Simulation summary

According to PBEsol, ordered K₀.₇₅Na₀.₂₅NbO₃ (Im3̄m) has an E_form of -2.63 eV atom⁻¹.